HSE06 hybrid DFT gives CoNiCu (P4/nmm) a calculated E_gap of 0.00 eV.